Simulation summary

crystal & symmetry & method & theoretical band gap [eV] \\
\hline
Ba$_3$Cd$_2$Sc$_2$P$_2$O$_5$ & I4/mmm & HSE06 hybrid DFT & 2.2 \\
BiCuSe$_2$ & P3m1 & HSE06 hybrid DFT & 0.8 \\
Hf$_9$Zr$_5$Ge$_2$O$_{32}$ & P1 & HSE06 hybrid DFT & 5.7 \\
Na$_2$MgSc$_2$Te$_5$ & P3m1 & r2SCAN+rVV10 & 0.7 \\
Zr$_2$TiMo$_4$Se$_{14}$ & P312 & r2SCAN+rVV10 & 0.3 \\
ordered ZnTe$_{0.75}$Se$_{0.25}$ & I-42m & HSE06 hybrid DFT & 2.2 \\
Fe5NiRh3Ga & Amm2 & r2SCAN meta-GGA & 0.0 \\
LiTcO4 & P21/c & HSE06 hybrid DFT & 4.7 \\